Task: estimate the PET-OMat-S (machine-learned potential) result for the ZrNb₂CN₂(10-10) surface (space group P-3m1, No. 164) (10.9 Å film).
Answer: surface energy 2.10 J/m²

Q: What does GAM give for the Ta₃Zn₂N(0 0 1) surface (space group P4₁32, No. 213) (6.9 Å film) (remark: doubtful: it includes the strain energy of another functional's geometry)?
A: The surface energy is 2.99 J/m².

Task: estimate the HSE06 hybrid DFT result for the (10-11) surface of Ta7Cr6 (space group R-3m) (4.2 Å film) (remark: doubtful: it includes the strain energy of another functional's geometry).
Answer: surface energy 3.33 J/m²

Task: estimate the HSEsol result for the Ca₂CdAsSb(1 0 0) surface (space group Cmc2₁, No. 36) (6.6 Å film) (remark: doubtful: it includes the strain energy of another functional's geometry).
Answer: surface energy 0.86 J/m²

Q: What does GAM give for the Li₂AgAsS₄(1 0 0) surface (space group I-42m, No. 121) (13.9 Å film) (remark: doubtful: it includes the strain energy of another functional's geometry)?
A: The surface energy is 0.45 J/m².

Q: What does optB88-vdW give for the Mg₂LaPd₂(1 0 0) surface (space group I4/mmm, No. 139) (8.2 Å film) (remark: doubtful: it includes the strain energy of another functional's geometry)?
A: The surface energy is 1.09 J/m².

Q: What does vdW-DF3-opt1 give for the YCo₂BGe(1 0 0) surface (space group I4mm, No. 107) (5.6 Å film) (remark: doubtful: it includes the strain energy of another functional's geometry)?
A: The surface energy is 2.31 J/m².

Task: estimate the GGA-PBEsol result for the (010) surface of Be2ZnSe3 (space group Cc) (16.9 Å film).
Answer: surface energy 0.52 J/m²

Task: estimate the DFT-LDA result for the Ag₂ZnIn(1 0 0) surface (space group I4/mmm, No. 139) (8.3 Å film) (remark: doubtful: it includes the strain energy of another functional's geometry).
Answer: surface energy 1.04 J/m²

Task: estimate the GGA-PBEsol result for the (101) surface of SrNi4In2 (space group I4/mcm) (11.0 Å film).
Answer: surface energy 1.24 J/m²

Q: What does PET-OMat-S (machine-learned potential) give for the MnFe₄Ni₅(1 1 0) surface (space group P4/m, No. 83) (15.6 Å film)?
A: The surface energy is 2.53 J/m².

Q: What does MACE-MPA-0 (machine-learned potential) give for the YInO₃(1 0 0) surface (space group Pnma, No. 62) (5.8 Å film)?
A: The surface energy is 1.16 J/m².